Task: estimate the DFT (r2SCAN) result for La$_2$Ge$_2$VN$_5$ (space group C2, no. 5).
Answer: cell volume per atom 15.3 Å³/atom

Q: What does DFT (r2SCAN) give for Sr2Ru2O7 (space group Fd-3m) (remark: not an altermagnet)?
A: The maximum spin polarization of the current over all directions is 0.00 %, the max. AM spin splitting is 0.00 eV and the mean altermagnetic spin-splitting energy ⟨ΔE⟩ is 0.000 eV.

Task: estimate the DFT (r2SCAN) result for HfV$_2$Co (space group R$\bar{3}$m, no. 166).
Answer: formation enthalpy -0.11 eV/atom

Task: estimate the DFT (r2SCAN) result for LiMnP (space group P4/nmm, no. 129).
Answer: cell volume per atom 16.4 Å³/atom